First-principles data

compound; system; method; remark; energy of reaction per attached molecule starting from the unfunctionalised substrate and the gas (negative if downhill) [eV]; work function Φ of the uncoated substrate [eV]
Cu(100) (clean surface); ordered monolayer of the alkyne C10H18 (R-C≡CH → RCC* + ½ H2, R = octyl), areal density 4.51 nm⁻², 2-molecule supercell; r2SCAN+rVV10 on rev-vdW-DF2 geometries; not checked against measurements; -1.96; 4.65